Compound	Space group	System	Functional	Result
Tb2Ir3Ge5	Ibam	-	DFT-r2SCAN	permittivity at 633 nm (ε1) 5.7; permittivity at 633 nm (ε2) 13
Pa2Se4Cl	Ima2	-	r2SCAN+rVV10	electrons per atom (filled shells, Pa 6d) 2.6; electrons per atom (filled shells, Pa 5f) 1.7; band centre from the Fermi level (filled shells, Pa 5f) -1.98 eV; electrons per atom (filled shells, Se 4p) 4.2; band centre from the Fermi level (filled shells, Se 4p) -3.13 eV; electrons per atom (filled shells, Cl 3p) 5.2
CaAs4	P4_12_12	-	r2SCAN+rVV10	electron mass (in the ab plane) 0.80 m_e; electron mass (along c) 0.67 m_e
Pd5CdAs	P4/mmm	-	DFT-r2SCAN	colour CIELAB (L*) 82; colour CIELAB (a*) -1; colour CIELAB (b*) 2; colour CIELAB (C*) 3
TiFe5Co6	Cmmm	-	DFT-r2SCAN	states at the Fermi level 0.42 per eV per atom
Ti2FeRh	Fm-3m	-	DFT-r2SCAN	mean Bader basin volume (Ti) 9.7 Å³; mean Bader basin volume (Fe) 15.8 Å³; mean Bader basin volume (Rh) 21.3 Å³
CsRbK2V2O7	C2/m	-	DFT-r2SCAN	volume 19.4 Å³ per atom
Ca9Sb3N2	P-3m1	-	r2SCAN+rVV10	electrons per atom (filled shells, Sb 5s) 1.8; band centre from the Fermi level (filled shells, Sb 5s) -10.28 eV; electrons per atom (filled shells, Sb 5p) 4.9; band centre from the Fermi level (filled shells, Sb 5p) -3.46 eV; electrons per atom (filled shells, N 2p) 4.9; band centre from the Fermi level (filled shells, N 2p) -3.51 eV
BaAu2ZnIn	I-4m2	-	DFT-r2SCAN	wavelength (dip in reflectance) 660 nm; reflectance (dip in reflectance) 63 %
Fe2Co3	C2/m	-	DFT-r2SCAN	elastic constant (C44) 113 GPa; elastic constant (C55) 95.2 GPa; elastic constant (C66) 115 GPa; elastic constant (C15) -20.8 GPa; elastic constant (C25) 36.6 GPa; elastic constant (C35) -14.6 GPa
Tl2Mn2TiS6	C2/m	-	DFT-r2SCAN	site moments (Mn) 3.75 μB; site moments (Ti) 0.22 μB
BaNi2Ge2	Pnma	-	DFT-r2SCAN	volume 20.5 Å³ per atom
CsHgAsO4	P-1	-	DFT-r2SCAN	distance to the next valence band 0.21 eV
La13Sc3	Amm2	-	DFT-r2SCAN	mean Bader basin volume (La) 37.3 Å³; mean Bader basin volume (Sc) 28.9 Å³
Ni(IO3)2·4H2O	P21/c	-	DFT-HSE06	theoretical band gap 4.93 eV
SrPd2P4	Fddd	-	DFT-r2SCAN	absorption of a small sphere in water (400 to 700 nm) 16 μm²/μm³; absorption of a small sphere in water (700 to 1350 nm) 8.5 μm²/μm³
MnSbSe2I	C2/m	-	r2SCAN+rVV10	mean Bader basin volume (Mn) 12.8 Å³; mean Bader basin volume (Sb) 24.2 Å³; mean Bader basin volume (Se) 29.0 Å³; mean Bader basin volume (I) 39.7 Å³
Ag2TeSe2S	Cc	-	r2SCAN+rVV10	elastic constant (C44) 14.2 GPa; elastic constant (C55) 9.7 GPa; elastic constant (C66) 13.6 GPa; elastic constant (C15) 5.0 GPa; elastic constant (C25) 12.2 GPa; elastic constant (C35) 13.1 GPa
RbBa2PuO6	P2_1/c	-	DFT-HSE06	theoretical band gap 3.42 eV
Rh4PdIn5	P4/mmm	-	DFT-r2SCAN	states at the Fermi level per eV per atom of its element (Rh 4d) 0.52; states at the Fermi level per eV per atom of its element (Pd 4d) 0.22; states at the Fermi level per eV per atom of its element (In 5s) 0.030; states at the Fermi level per eV per atom of its element (In 5p) 0.21
InGaP2S8	P222	-	r2SCAN+rVV10	electrons per atom (filled shells, P 3p) 2.8; electrons per atom (filled shells, S 3p) 4.5; band centre from the valence band top (filled shells, S 3p) -2.40 eV
LaPd2Al3	Cmcm	-	DFT-r2SCAN	mean Bader basin volume (La) 24.1 Å³; mean Bader basin volume (Pd) 26.9 Å³; mean Bader basin volume (Al) 12.0 Å³
IrPSe	P213	-	DFT-r2SCAN	bulk over shear modulus 1.50; longitudinal sound speed 5.91 km/s; transverse sound speed 3.51 km/s; mean sound speed 3.89 km/s; Debye temperature 454 K; minimum lattice thermal conductivity 1.1 W/(m K)
Ti13Ir8Al9	R3m	193Ir Mössbauer parameters	DFT-r2SCAN	mean isomer shift against Ir metal 1.55 mm/s
NiCuAuZn	F-43m	-	DFT-r2SCAN	volume 13.2 Å³ per atom
Ti10Ga6C	P-31m	-	DFT-r2SCAN	electrons per atom (filled shells, C 2p) 3.4; band centre from the Fermi level (filled shells, C 2p) -3.39 eV
Mg2Pd2Au3	C2/m	-	DFT-r2SCAN	elastic constant (C44) 49.4 GPa; elastic constant (C55) 35.9 GPa; elastic constant (C66) 53.5 GPa; elastic constant (C15) -17.3 GPa; elastic constant (C25) 0.3 GPa; elastic constant (C35) 13.4 GPa
La2CuZn2	C2/m	-	DFT-r2SCAN	electrons per atom (filled shells, La 5d) 2.6; band centre from the Fermi level (filled shells, La 5d) -1.69 eV; electrons per atom (filled shells, La 4f) 0.2; band centre from the Fermi level (filled shells, La 4f) -1.24 eV; electrons per atom (filled shells, Cu 3d) 9.7; band centre from the Fermi level (filled shells, Cu 3d) -3.13 eV
BaCaSe2	R-3m	-	r2SCAN+rVV10	bulk over shear modulus 1.65; longitudinal sound speed 4.29 km/s; transverse sound speed 2.48 km/s; mean sound speed 2.76 km/s; Debye temperature 262 K; minimum lattice thermal conductivity 0.53 W/(m K)
Sr3MgTa2O9	P-3m1	-	DFT-r2SCAN	shear modulus 94.7 GPa; Young's modulus 236 GPa; Poisson ratio 0.25; density 6.84 g/cm³; hydrostatic bulk modulus 155 GPa; universal anisotropy index 0.01
PuTcB4	Pbam	-	DFT-r2SCAN	states at Fermi level with spin-orbit coupling 0.51 per eV per atom
Mg2SeS	R-3m	-	DFT-r2SCAN	shear modulus 51.2 GPa; Young's modulus 124 GPa; Poisson ratio 0.21; density 3.48 g/cm³; hydrostatic bulk modulus 72.5 GPa; universal anisotropy index 0.02